Calculated properties

crystal	system	functional	remark	result
pristine (001) facet of C54-type TiSi2	surface Si atom (bonded to H, Si and 4 Ti; level with the adsorbate-free surface's top heavy atom) beside reacted trisilylamine (split into H8NSi3 (on Si and Ti) and H (on Si and Ti)), coverage 0.64 per nm²	r²SCAN+rVV10	the thin slab distorts; the surface is metastable, as it has a lower form; other products may be lower	bonded Si–H distance 1.65 Å; Si–Si bond length 2.53 Å; smallest bonded Si–Ti distance 2.58 Å; maximum Si–Ti bond length 2.87 Å
CH3NH2_ad → CH2NH2_ad + H_ad on the (010) facet of ScSi terminated by both Sc and Si (axis lengths c < a < b)	-	optB88-vdW//rev-vdW-DF2	not checked against measurements; the program warned about an electronic state	reaction energy relative to isolated adsorbed species, without coadsorbate interactions 0.00 eV